Simulation summary

Slip by 1/3[-12-10] on (10-10) in GaAs (P63mc) (between atomic planes 2.31 Å apart) was studied in r2SCAN meta-GGA (remark: not checked against measurements), where its unstable stacking-fault energy, relaxed only along the normal equals 1288 mJ/m², its normalised shear displacement at the peak of the γ-line, out-of-plane relaxation only equals 0.5 and its theoretical shear strength from the maximum slope of the γ-surface slip path, with relaxation only perpendicular to the slip plane equals 10.87 GPa.

Within B2GP-PLYP-D3(BJ)//ωB97X-D3(BJ), the gas-phase dissociative electron attachment e⁻ + WO2H(OiPr) → WO2H + OiPr⁻ (remark: not checked against measurements) is found to have a thermochemical reaction threshold ΔE(0 K) of 3.53 eV.

the gas-phase reaction Nb(CH3)3Cl2 → Nb(CH2)(CH3)Cl2 + CH4 was studied in r²SCAN+rVV10//PBE0-D3(BJ) (remark: the same calculation in ωB97M-V missed its lab check on main-group barriers), where its ΔH‡_298 (single step) equals 140.1 kJ mol⁻¹.

Within PBE0-D3(BJ)/SMD//B3LYP-D4, the aqueous cleavage of the Ti-N bond of Ti(OOH)(OH)2-NHTi(OH)3 (a cluster model of titanium nitride in peroxide) by HF2⁻ (3 additional explicit water molecules, 1 M etchant, pathway in which the metal first binds the incoming group) (remark: this method missed its lab check; includes the metal's uptake of water; the metal may hold too few waters; forms with a further bridge, which can be much lower, were left out) is found to have a ΔGPC relative to isolated reactants (T = 25 °C) of -74.4 kJ mol⁻¹.

an extra Cu atom in amorphous ZnSnO3 (charge -1, Fermi level at mid-gap, mean over cells' lowest sites) was studied in DD-PBE0 on r²SCAN geometries (remark: not checked against measurements; a learned potential made the glass; charge or spin leaves the guest in some cells; an electronic state is unsure), where its E_sol vs. isolated Cu atom equals -1.29 eV.

Within rev-vdW-DF2//r²SCAN+rVV10, (cyclopentadienyl)trimethoxohafnium adsorbed on a full inhibitor layer of butanethiol (bound by BuSH → C4H9S* + ½ H2; 5.7 per nm²) on clean Ru(0001) (surface cell area 1.57 nm²) (remark: not checked against measurements) is found to have a molecular adsorption energy (negative if bound) of -0.45 eV.

Co(CO)₃(NO) adsorbed at the bare (110) facet of NiAl (coverage 1.08 × 10¹⁴ cm⁻², molecular state) was studied in r²SCAN+rVV10, where its surface deformation energy equals 0.54 eV, its ΔE_def of the adsorbate equals 3.91 eV, its ΔE_int of the deformed adsorbate and slab equals -6.86 eV and its nonlocal dispersion component of E_ads equals -0.57 eV.

Within B2GP-PLYP-D3(BJ)//ωB97X-D3(BJ), the gas-phase reaction e + Au(N₂) → N₂⁺ + Au + 2e (remark: not checked against measurements) is found to have a thermochemical reaction threshold ΔE(0 K) of 15.61 eV.

Within HSE06 hybrid DFT, w-GaN:B with B at 16.7% of cation sites (unstressed single-domain crystal, disorder represented by a single Ga₄₀B₈N₄₈ quasirandom cell) (remark: the same calculation in r2SCAN+rVV10 missed its lab check) is found to have a piezoelectric charge constant d31 of -0.9 pm/V and a piezoelectric charge constant d15 of -1.9 pm/V.

AlHF₂_ads on molybdenum (110) was studied in rev-vdW-DF2 (remark: a bond is so stretched that an adsorbate may be little more than its pieces), where its change in zero-point energy upon adsorption equals 0 eV, its adsorbate net charge from Bader charge analysis equals -0.51 e, its Δφ on adsorption at 1.12 nm² per adsorbate equals 0.57 eV and its highest harmonic wavenumber of the adsorbate equals 1387 1/cm.

an intermediate minimum on the potential energy surface for the gas-phase ligand exchange Ga(CH₃)₃ + Al(C₂H₅)₃ → Ga(C₂H₅)(CH₃)₂ + Al(C₂H₅)₂(CH₃) (singlet, both breaking and forming bonds present) was studied in ωB97X-D3(BJ), where its Ga–C distance (bond broken in the reaction) equals 2.20 Å, its MBO of the Ga–C bond that breaks in the reaction equals 0.51, its Al–C distance (bond broken in the reaction) equals 2.16 Å, its MBO of the Al–C bond that breaks in the reaction equals 0.54, its d(Ga–C) for the bond formed by the reaction equals 2.17 Å and its Mayer bond order (MBO) of the Ga–C bond created during the reaction equals 0.51.

A free-standing 0.63 nm diameter [110] nanowire of cubic Ir (Fm3̄m) (periodic cell containing 6 atoms) was studied in r2SCAN meta-GGA (remark: not checked against measurements; the relaxation wasn't fully converged; magnetic here, unlike the bulk, perhaps spuriously), where its E − E_bulk per atom at 0 K equals 1.708 eV/atom and its surface excess energy based on nominal area at 0 K equals 3.03 J/m².

gaseous InCp was studied in PBE0-D3(BJ), where its interatomic distance between the central indium atom and the carbon atom of the ligand equals 2.616 Å, its intrinsic atomic orbital charge on the central In equals 0.35 e and its net Bader charge on the In center equals 0.53 e.

Within HSE06 hybrid DFT, oxygen vacancy with incorporated chlorine near the interface of amorphous SiO₂ on amorphous InGaZnO₄, model 2 (depth in a-InGaZnO₄ = 1.3 Å, relative to interface 2) (remark: one site in one model; a lower structure may be missing; not checked against measurements) is found to have a reaction energy of passivation with Cl₂ as the atomic reservoir, EF at midgap of amorphous InGaZnO₄ (negative if exothermic) of -0.38 eV and a passivation energy relative to HCl less 1/2 H₂, EF at midgap of amorphous InGaZnO₄ (negative if exothermic) of 0.60 eV.

Within r2SCAN meta-GGA, a free-standing 1.07 nm thick (001) film of orthorhombic TiSi₂ (Fddd) (a < b < c setting, 5 atomic planes, ordered N adatoms on the top face, coverage 5.1 nm⁻²) is found to have a relaxed d_1,2 (top layer = 1) of 2.155 Å, a relaxed d_2,3 (top layer = 1) of 2.129 Å and a relaxed d_3,4 (top layer = 1) of 2.142 Å.

La-substituted GaN in the zinc blende structure, with a La cation site fraction of 8.33% (cell and ions relaxed to zero stress, single Ga₄₄La₄N₄₈ SQS cell) was studied in r²SCAN+rVV10, where its effective coordination number (ECN) of Ga equals 4.0, its mean bond length of gallium atoms equals 1.956 Å, its effective coordination number (ECN) of La equals 4.0, its mean bond length of lanthanum atoms equals 2.325 Å, its effective coordination number (ECN) of N equals 3.8 and its mean bond length of nitrogen atoms equals 1.961 Å.

Within r²SCAN with HSE06 band edges + a hydrogenic model with r²SCAN's band mass, the point defect Cl(N) in wurtzite GaN (remark: the host's gap may be too narrow) is found to have a charge-state transition level (+1/+2) referenced to the VBM of 3.10 eV, a charge-state transition level (+1/+2) under the CBM of 0.11 eV, a charge-state transition level (0/+1) referenced to the VBM of 3.19 eV and a charge-state transition level (0/+1) under the CBM of 0.03 eV.

The point defect Cu(Zn) in wurtzite ZnO (charge 0, spin 1/2, about Cs symmetry, nucleus: Zn with 4 O at 1.97 to 1.98 Å, 3.22 Å from the atom with the most spin, mean of 2 alike) was studied in r²SCAN on HSE06 geometries (remark: its structure isn't quite that of the measured centre), where its zinc-67 nuclear quadrupole coupling constant (NQCC) equals 2.06 MHz and its atomic spin population (Voronoi partitioning) equals 0.004 electrons.

a Si dangling bond (backed by three Si) near the interface of Si2N2O on Si(001) (1.0 Å into the Si from interface 2, total charge -1, reaction: Si-H + H in a bond of the channel → bare Si + H2) was studied in HSE06 hybrid DFT (remark: one path at one site in one model; the bonds that change differ from those named; this method missed its lab check), where its energy of the initial state relative to the neutral dangling bond alone, H2 in the gas and an electron at the conduction edge of Si equals -0.53 eV and its energy of the transition state relative to the neutral dangling bond alone, H2 in the gas and an electron at the conduction edge of Si equals 1.48 eV.

the gas-phase dissociative ionization e⁻ + i-C3F7 → CF3CCF3 + F⁺ + 2 e⁻ (parent molecule: heptafluoroisopropyl radical) was studied in B2GP-PLYP-D3(BJ)//ωB97X-D3(BJ) (remark: not checked against measurements), where its thermochemical reaction threshold ΔE(0 K) equals 22.44 eV.

Within RPBE on r²SCAN geometries, slip by 1/6[11-2] on (111) in cubic Pb (Fm3̄m) (twinning slip on the layer neighbouring an intrinsic stacking fault) (remark: not checked against measurements) is found to have an unstable stacking fault energy γ_usf relative to the perfect crystal, relaxed only along the fault normal of 74.4 mJ/m² and a generalized stacking fault energy (GSFE) at the end of the slip path, referenced to the perfect crystal, relaxed only normal to the fault plane of 47.3 mJ/m².

Within DFT (PBEsol), w-GaN:Sc with Sc at 50% of cation sites ((0001) thin film under 0% biaxial strain, one quasirandom Ga₂₄Sc₂₄N₄₈ supercell) (remark: not checked against measurements) is found to have an a-axis lattice constant of 3.380 Å and a lattice constant c of 5.090 Å.

gaseous TiHCl3 (name: trichlorohydridotitanium) was studied in PBE0-D3(BJ)//ωB97X-D3(BJ) (remark: not checked against measurements), where its vertical ionization potential equals 11.58 eV, its adiabatic ionization energy (rearranged cation) equals 8.97 eV, its electron affinity at the fixed neutral geometry equals 2.00 eV, its adiabatic electron affinity equals 2.51 eV and its VDE (anion) equals 2.94 eV.

Within transition-state theory on r²SCAN+rVV10 (no better than guessing on published processes), the initial uptake of bis(tert-butylimido)bis(dimethylamido)molybdenum with no inhibitor on Pt(111) (clean) vs. a-SiO₂ (4.1 OH nm⁻²) (gas-phase precursor at a pressure of 10 Pa) (remark: this method missed its lab check on sticking probabilities; first steps on ideal surfaces, not a film's selectivity; one patch of a glass that a learned potential made; the slab has a lower form; this approach missed its lab check on selectivity; uptake on Pt(111) may be too high; uptake on SiO2 may be too high) is found to have a decadic logarithm of the uptake rate ratio r(Pt(111))/r(SiO₂) at 150 °C of 0.0, a decadic logarithm of the uptake rate ratio r(Pt(111))/r(SiO₂) at 250 °C of 0.0 and a decadic logarithm of the uptake rate ratio r(Pt(111))/r(SiO₂) at 350 °C of 0.0.

Within r²SCAN+rVV10, GaMe3 adsorbed on chlorinated rutile TiO2(110), with 2.6 terminal Cl and 2.6 bridging Cl per nm² (coverage 0.87 per nm², intact) (remark: not checked against measurements; depends on the slab's thickness; at best metastable, as a reacted form is lower in r2SCAN+rVV10) is found to have a ΔE_ads (negative means binding) of -0.91 eV.

the gas-phase dissociative ionization e⁻ + SeMe(CF3) → SeMe + CF3⁺ + 2 e⁻ was studied in PBE0-D3(BJ)//ωB97X-D3(BJ) (remark: not checked against measurements), where its thermochemical reaction threshold ΔE(0 K) equals 11.73 eV.

Within LAK on r²SCAN geometries, a Ga atom (bonded to 4 O; 3.15 Å from the defect) at an O vacancy (charge +2; the missing O was bonded to 1 Ga and 2 Zn; nearest metals Zn at 2.2 Å, Ga at 2.5 Å, Zn at 2.8 Å, Ga at 3.1 Å and Ga at 3.5 Å) in amorphous InGaZnO₄ (remark: such values missed their lab check; a learned potential made the glass) is found to have a C_Q(⁷¹Ga) of -28.3 MHz.

initially clean monoclinic HfO₂(1̄11) with 5.3 O per nm² each replaced by 2 Cl (1.31 nm² supercell) was studied in HSE06//r²SCAN+rVV10 (remark: a rebuilt layer, which a real surface needn't reach), where its energy of the slab's highest occupied electronic state, with the vacuum level at zero equals -8.86 eV and its conduction band minimum of the slab relative to vacuum equals -4.36 eV.

Within r2SCAN meta-GGA, the point defect Be(B) in c-BN is found to have a no. of unpaired electrons for defect charge 0 of 1 and a no. of unpaired electrons for defect charge -1 of 0.0.

(ethylcyclopentadienyl)(pyrrolyl)ruthenium adsorbed on β-Si₃N₄(0001) surface terminated with 6.0 OH nm⁻² and 6.0 NH nm⁻² (surface cell area 1.50 nm²) was studied in HSE06-D3(BJ)//r²SCAN+rVV10 (remark: not checked against measurements; the slab has a lower form), where its molecular adsorption energy (negative if bound) equals -1.11 eV.

Within HSE06 hybrid DFT, the point defect Arᵢ in monoclinic Ga₂O₃ (Δμi = 0 for all elements, relative to the elemental phases) (remark: a lower state may be missing; not checked against measurements) is found to have an E_f(q = 0, EF = E_VBM) of 6.89 eV.

The ligand transfer F* + BCl3 → Cl* + BFCl2, which hands Cl to a top Ca atom (originally bonded to 7 F) on (111) surface of CaF₂ (1.52 nm² supercell) was studied in ωB97M-V//r²SCAN+rVV10 (remark: not checked against measurements), where its binding energy of the reactant on the surface before reaction (negative if bound) equals -1.33 eV, its ΔEr from isolated reactants to desorbed products equals -0.82 eV, its E(adsorbed products) − E(separated reactants) equals -1.15 eV and its desorption energy (E_des) of the gas-phase product equals 0.33 eV.